{"compound": "BH2 adsorbed on the Mo (321) facet", "method": "optB88-vdW//rev-vdW-DF2", "remark": "the same calculation in rev-vdW-DF2 missed its lab check", "formation energy (against BH3(g) and H2(g)) [eV]": -2.54}
{"compound": "free-standing Hf0.5Zr0.5O2 slab (parent phase: polar orthorhombic Pca21, orientation: (110), cation layers: 8)", "system": "spontaneous polarization along c, Hf/Zr/Hf/Zr plane sequence, top and bottom surfaces each with 1 HF added per 37 Å²", "method": "LDA on r2SCAN+rVV10 geometries", "remark": "not checked against measurements; sensitive to the arrangement of H", "magnitude of the difference between its faces' vacuum levels [eV]": 0.01}
{"compound": "non-crystalline SiO2 with 4.1 surface OH groups per square nanometer", "system": "reaction O-[C3H9Si]* + Hf(OtBu)4 → O-Hf(OtBu)3* + [C3H9Si]OtBu (Hf(OtBu)4 = tetrakis(tert-butoxo)hafnium) at a full inhibitor layer of (dimethylamino)trimethylsilane (bound by SiMe3(NMe2) + H* → SiC3H9* + C2H7N; 2.8 per nm²), surface cell area 1.45 nm²", "method": "r2SCAN+rVV10", "remark": "one patch of a glass that a learned potential made; the slab has a lower form", "reacting Si-O distance at the transition state (shorter of two) [Å]": 1.74, "reacting Si-O distance at the transition state (longer of two) [Å]": 2.27, "reacting Hf-O distance at the transition state (shorter of two) [Å]": 2.22, "reacting Hf-O distance at the transition state (longer of two) [Å]": 2.70}
{"compound": "non-crystalline InGaZnO4 with 6.9 surface OH groups per square nanometer", "system": "reaction O-[C3H9Si]* + HfCl4 → O-HfCl3* + [C3H9Si]Cl at a full inhibitor layer of (dimethylamino)trimethylsilane (bound by SiMe3(NMe2) + H* → SiC3H9* + C2H7N; 3.4 per nm²), surface cell area 1.16 nm²", "method": "r2SCAN+rVV10", "remark": "one patch of a glass that a learned potential made; the slab has a lower form", "reacting Si-Cl distance at the transition state [Å]": 2.20, "reacting Hf-O distance at the transition state [Å]": 2.03, "reacting Si-O distance at the transition state [Å]": 2.33, "reacting Hf-Cl distance at the transition state [Å]": 2.63}
{"compound": "formation of the CClBr⁺/H⁻ ion pair in electron collisions with free CHClBr molecules", "method": "CCSD(T)//ωB97X-D3(BJ)", "remark": "not checked against measurements", "thermochemical threshold energy at 0 K [eV]": 11.94}
{"compound": "orthorhombic Ca-Hg compound Ca2Hg", "space_group": "Pnma, orthorhombic", "system": "geometry optimized at the r²SCAN level, axis convention b < a < c", "method": "DFT-r2SCAN", "mean Fermi velocity [×10⁵ m/s]": 3.92}
{"compound": "the gas-phase dissociative ionization e⁻ + GaFCl2 → GaFCl + Cl⁺ + 2 e⁻", "method": "PBE0-D3(BJ)//ωB97X-D3(BJ)", "remark": "not checked against measurements", "thermochemical threshold energy at 0 K [eV]": 17.02}
{"compound": "monoclinic zirconium dioxide", "system": "Sn-for-Zr substitution, global-minimum configuration found for each charge state", "method": "DFT-r2SCAN", "remark": "not checked against measurements", "relaxation volume (charge -2, Fermi level at the valence band top) [Å³]": 15.5, "relaxation volume (charge -2, Fermi level at the conduction band bottom) [Å³]": 15.2, "slope of the formation energy with tensile biaxial strain in the (001) plane (charge -2, Fermi level at the valence band top) [meV/%]": -255, "slope of the formation energy with tensile strain under uniaxial stress along [100] (charge -2, Fermi level at the valence band top) [meV/%]": -152}
{"compound": "initially bare AlN(10-10), after adsorbing 6.5 Cl per nm²", "system": "0.93 nm² cell", "method": "r2SCAN+rVV10", "remark": "a rebuilt layer, which a real surface needn't reach", "number of broken back bonds in the cell": 6}
{"compound": "cubic silver cadmium antimonide (AgCdSb)", "space_group": "F-43m, cubic", "system": "crystal structure from r2SCAN", "method": "r2SCAN + Boltzmann transport with a constant relaxation time", "remark": "this method missed its lab check on Hall coefficients for a constant mean free path; without dispersion, so weakly bound layers or chains may lie too far apart; the mean Hall coefficient's sign depends on the scattering that is assumed", "ordinary weak-field Hall coefficient at 295 K (negative if electron-like) [×10⁻¹⁰ m³/C]": -2.41}
{"compound": "N at the symmetric [1-210] tilt grain boundary with (10-12) boundary plane in hcp Ru", "system": "solute concentration at the boundary of 1 atom/0.69 nm²", "method": "RPBE", "remark": "only its sign in r2SCAN was checked against measurements", "Rice-Wang change in the work of separation per solute atom (negative if embrittling) (solute at its most stable site on either fracture surface) [eV]": -1.81}
{"compound": "Si(001)-(2×1)-H surface", "system": "reaction SiHCl(g) + H* → SiH2Cl* (insertion in a surface bond) at a surface Ge atom next to Ge, 2.36 nm² supercell", "method": "transition-state theory on HSE06-D3(BJ)//r2SCAN+rVV10", "remark": "not checked against measurements; a lower path may exist", "log10 of the rate constant of crossing the barrier in s⁻¹ (from the adsorbed state, 400 °C)": 11.5, "log10 of the rate constant of crossing the barrier in s⁻¹ (from the adsorbed state, 600 °C)": 12.0, "log10 of the rate constant of crossing the barrier in s⁻¹ (from the adsorbed state, 800 °C)": 12.3, "log10 of the rate constant of crossing the barrier in s⁻¹ (from the adsorbed state, 1000 °C)": 12.4}